DFT results

| Compound | System | Method | Remark | Oxygen-17 hyperfine interaction tensor eigenvalue closest to zero [MHz] | Intermediate-magnitude principal value of the ¹⁷O hyperfine tensor [MHz] | ¹⁷O HFC principal value Aii (greatest in magnitude) [MHz] | Core correction A1c to the ¹⁷O Fermi-contact hyperfine coupling [MHz] |
|---|---|---|---|---|---|---|---|
| monoclinic HfO2 | Hf-site Ir, charge -2, spin 1/2, about C1 symmetry, nucleus: O with 2 Hf at 1.94 to 1.95 Å, 2.96 Å from the atom with the most spin | DFT-HSE06 | this charge is never the stable one | -1.72 | -1.83 | -6.35 | 0.94 |